We ran B2GP-PLYP-D3(BJ)//ωB97X-D3(BJ) on the gas-phase dissociative electron attachment e⁻ + Zr(NMe2)(OH)3 → Zr(NMe2)(OH)2⁻ + OH (remark: not checked against measurements) and found that its thermochemical reaction threshold ΔE(0 K) is 5.08 eV.
We ran HSE06 on r²SCAN geometries on a Ga atom (bonded to 4 O at 1.81 to 1.86 Å) (the higher in coupling of 2 such) in amorphous oxide of In and Ga in the atomic ratio 1:1 (defect-free, quenched sample 2) (remark: such values missed their lab check; a learned potential made the glass) and found that its ⁷¹Ga quadrupolar coupling constant C_Q is 11.7 MHz.
When arsenic in an interstitial position in c-Si (net spin 1 μB at charge 0 and 0 μB at charge -1) is calculated with DD-r²SCAN (remark: one vibration describes it poorly; such values missed their lab check), the SHR in charge state 0, from the geometry of charge state -1 is 12, the effective mode energy in charge state 0, one-dimensional 0/-1 configuration coordinate is 10 meV, the SHR in charge state -1, from the geometry of charge state 0 is 12 and the effective mode energy in charge state -1, one-dimensional 0/-1 configuration coordinate is 10 meV.
We ran B3LYP-D4/C-PCM on the second activated complex in the rupture of the Si–N bond of Si(OH)3–NHSiH3 (a cluster mimicking silicon nitride) by H2PO4⁻ in aqueous medium (3 further explicit waters, etchant at 1 mol/L, associative path; at this point: Si-N breaks) and found that its silicon–nitrogen separation along the bond to the leaving group is 2.718 Å and its imaginary frequency magnitude is 71 cm⁻¹.
We ran r²SCAN + T-matrix and Boltzmann transport on hydrogen in an interstitial position in alpha-Ga2O3 (charge +1, no free-carrier scattering, 1e20 defects/cm³, averaged over directions) (remark: this method missed its lab check on dopants that give free carriers; the defect's scattering is probably a little low) and found that its lattice thermal conductivity at 300 K with a boundary scattering length of 20 nm is 5.67 W/m·K, its lattice thermal conductivity at 300 K with a boundary scattering length of 100 nm is 8.71 W/m·K and its lattice thermal conductivity at 300 K with a boundary scattering length of 1000 nm is 12.8 W/m·K.
We ran LAK on r²SCAN geometries on an In atom (bonded to 5 O; to 4 O without the defect; 3.53 Å from the defect) at an O vacancy holding one H (charge +1; as H on metal; the missing O was bonded to 3 In and 1 Zn; nearest metals Zn at 1.9 Å, In at 2.2 Å, In at 2.4 Å, In at 2.6 Å and In at 3.5 Å) in In-Ga-Zn oxide (amorphous, 2:1:1 metal atomic ratio) (remark: such values missed their lab check, which had only other elements; a learned potential made the glass) and found that its ¹¹⁵In NQCC (C_Q) is 259 MHz.
We ran transition-state theory on ωB97M-V//PBE0-D3(BJ) on the gas-phase reaction SnH3(NHMe) → SnH2 + MeNH2 (remark: not checked against measurements) and found that its decadic logarithm of k∞ in s⁻¹ at a temperature of 200 °C is -9.0, its decadic logarithm of k∞ in s⁻¹ at a temperature of 300 °C is -5.1 and its decadic logarithm of k∞ in s⁻¹ at a temperature of 400 °C is -2.4.
We ran B3LYP-D4/C-PCM with 12 explicit outer waters on [Mg(C2H4NO2)(H2O)4]+ in water (octahedral, singlet, ligand bound by 1 amine N and 1 carboxyl O; ligand, in any protonation state: glycinate) and found that its average Mg–O bond distance for coordinated carboxy groups is 2.070 Å, its ⟨r(Mg–N_amine)⟩ is 2.197 Å, its mean Mg–O(aqua) distance is 2.102 Å, its number of hydrogen bonds donated to outer-sphere water molecules is 8 and its number of hydrogen bonds accepted from outer-sphere water molecules is 4.
We ran PBEsol ΔSCF on r²SCAN+rVV10 geometries on a C atom (in C6H14O3V; bonded to H, O and 2 C; one of 2 alike) of the adsorbed product of the step O-H* + VO(OiPr)3 → O-VO(OiPr)2* + iPrOH on hydroxylated α-cristobalite SiO2(101) (single silanols, 4.9 OH/nm²) (coverage 0.61 per nm²) (remark: its lab check passed, but had no case like this; the product may have lower forms) and found that its C 1s core-electron binding energy (CEBE) from the adsorbate-free substrate's vacuum level on a scale anchored to one measured line is 292.17 eV.
When Mo(100) slab, initially bare, with Cl surface coverage of 10.1 atoms per square nanometre (0.79 nm² cell) is calculated with r²SCAN+rVV10 (remark: r2SCAN+rVV10's magnetism here may be an artefact), the mean Bader charge before modification of surface Mo bonded to 2 Cl of the added atoms is -0.10 e, the post-modification mean Bader charge of surface Mo bound to 2 added Cl is 0.51 e, the dbb(Mo–Mo), mean over intact back bonds, before modification, surface Mo bonded to 2 added Cl is 2.713 Å and the dbb(Mo–Mo), mean over intact back bonds, after modification, surface Mo bonded to 2 added Cl is 2.847 Å.
We ran a collision-limit estimate on CCSD(T)//PBE0-D3(BJ) on the gas-phase reaction HfF4(py) → HfF4 + pyridine (py: pyridine) (remark: not checked against measurements) and found that its log10 k∞ (s⁻¹), upper bound, 200 °C is 5.4, its log10 k∞ (s⁻¹), upper bound, 300 °C is 7.5 and its log10 k∞ (s⁻¹), upper bound, 400 °C is 9.0.
When isopropoxodimethylaluminium adsorbed on a full inhibitor layer of butanethiol (bound by BuSH → C4H9S* + ½ H2; 6.1 per nm²) on bare Cu(111) slab (1.48 nm² cell) is calculated with rev-vdW-DF2//r²SCAN+rVV10 (remark: not checked against measurements), the non-dissociative adsorption energy (negative if bound) is -0.35 eV.
When near-interfacial V_O in an amorphous ZrO2/SiO2 bilayer, both layers amorphous (0.3 Å into the amorphous ZrO2 from interface 1, at a site bonded to 1 Si + 1 Zr) is calculated with HSE06 (remark: one site in one model; shallow levels aren't counted; a lower structure may be missing), the lowest-formation-energy charge state with the Fermi level at the valence band edge of amorphous ZrO2 is 2 e and the charge state of lowest formation energy at the conduction band minimum of amorphous ZrO2 is 0.00 e.
When silicon-site boron in beta-Si3N4 is calculated with DD-RSH-CAM (remark: the carriers may be the host's own; a charge may not be stable; this method missed its lab check), the trap level Et − Ev (+/0) is 0.46 eV and the trap depth Ec − Et (+/0) is 6.42 eV.
We ran r²SCAN with a full core hole on an O atom (neighbours Zn at 1.90 Å (which has 4 O), Zn at 1.92 Å (4 O), Zn at 2.00 Å (4 O), Zn at 2.01 Å (5 O)) in In-Ga-Zn oxide (amorphous, 4:2:3 metal atomic ratio) (defect-free, quenched sample 1, 1 eV broadening, energy scale calibrated to ZnO's measured peak) (remark: not checked against measurements; a learned potential made the glass) and found that its absolute height of the 1st of 3 peaks in the oxygen K-edge absorption spectrum is 1.14 Mb, its σ_peak (O K-edge, 2nd of 3 peaks) is 1.08 Mb and its O K-edge XANES intensity at the top of peak 3 of 3 (as a cross section) is 0.52 Mb.
When the ISF lying in the (111) plane of BAs (F-43m, cubic) is calculated with r²SCAN with an RPA correction, the fault energy per unit area is 61.6 mJ/m².
We ran r²SCAN+rVV10 on the etch step CCl4(g) → CCl3 (on 1 Ru) + Cl (on 1 Ru), where the CCl3 is held only through its Cl, with no bond from its C to the surface (CCl4 breaking its C-Cl bond) on bare RuAl(110) surface (1.00 nm² cell) (remark: not checked against measurements; r2SCAN+rVV10's magnetism here may be an artefact) and found that its reactant adsorption energy before reaction (negative means binding) is -1.44 eV.
When an In atom (with a share of the trapped electrons; neighbours O at 2.06, 2.18 and 2.19 Å; nearest metal Zn at 2.63 Å; 1.86 Å from the defect) at an O vacancy (charge 0; the missing O was bonded to 1 In and 3 Zn; nearest metals Zn at 1.8 Å, In at 1.9 Å, Zn at 2.3 Å and Zn at 2.7 Å) in underdense amorphous InGaZnO4 of density 5.24 g/cm³ is calculated with LAK on r²SCAN geometries (remark: such values missed their lab check, which had only other elements; a learned potential made the glass), the ¹¹⁵In NQCC (C_Q) is -363 MHz and the electric field gradient asymmetry parameter is 0.74.
We ran PBEsol on HSE06 geometries on oxygen-site nitrogen neighboring hydrogen in an interstitial position in zircon-type HfSiO4 (charge +1, spin 1/2, about C1 symmetry, nucleus: Hf with 7 O at 2.04 to 2.30 Å, 1 N at 2.23 Å and 1 H at 2.55 Å, 2.23 Å from the atom with the most spin) (remark: this charge is never the stable one; the isotropic part lacks core polarization) and found that its ¹⁷⁷Hf isotropic hyperfine parameter a_iso is -13.3 MHz and its ¹⁷⁷Hf anisotropic hyperfine parameter b (A∥ = a + 2b) is -0.52 MHz.
When beta-PdCu (r2SCAN structure) is calculated with PBEsol + Boltzmann transport with a constant relaxation time (remark: the same calculation in r2SCAN missed its lab check on Hall coefficients for a constant mean free path; the mean Hall coefficient's sign depends on the scattering that is assumed), the ordinary low-field Hall coefficient RH at 295 K (negative for electrons) is -0.693 ×10⁻¹⁰ m³/C.
We ran r²SCAN on an O atom (bonded to 1 In, 1 Ga and 1 Zn; 2.92 Å from the defect) at interstitial H (charge +1; as a hydroxyl; nearest metals Ga at 2.5 Å, Zn at 2.5 Å, Zn at 2.5 Å, Zn at 2.6 Å and Zn at 2.9 Å) in In-Ga-Zn oxide (amorphous, 1:1:4 metal atomic ratio) (remark: such values missed their lab check; a learned potential made the glass) and found that its ¹⁷O quadrupole coupling constant (C_Q) is -3.95 MHz and its electric field gradient asymmetry parameter is 0.83.
We ran r²SCAN+rVV10 on one N2 molecule in organosilicate glass (SiCOH) with one methyl group to each Si (modelled as Si22C22O33H66) (at one cell's lowest site, centred 1.13 Å from the nearest atom of the undisturbed glass, closest contact N to H 2.70 Å, at rest) (remark: the glass is a bond-switching model) and found that its overall charge on the molecule by Bader partitioning is -0.01 e, its guest molecule bond length is 1.112 Å, its max. atomic displ. (host atoms) is 3.31 Å and its glass strain energy is 0.05 eV.
When CH3C(CH3)OH on Ru(0001) is calculated with rev-vdW-DF2, the net QTAIM charge on the adsorbate is -0.20 e, the Δφ on adsorption at 1.02 nm² per adsorbate is -0.76 eV and the highest harmonic wavenumber of the adsorbate is 3492 cm⁻¹.
When the step Al(C2H5)* + H* ⟶ C2H6* + Al* on the mixed Al/Rh-terminated RhAl(110) slab is calculated with harmonic transition-state theory on RPBE//rev-vdW-DF2, the log10 of the forward rate constant in site⁻¹ s⁻¹ at 200 °C and unit coverages is -6.7, the log10 of the forward rate constant in site⁻¹ s⁻¹ at 300 °C and unit coverages is -3.3, the log10 of the forward rate constant in site⁻¹ s⁻¹ at 400 °C and unit coverages is -0.9 and the common logarithm of the rate constant of the back reaction in s⁻¹ per site, at 300 °C and unit coverages is 2.9.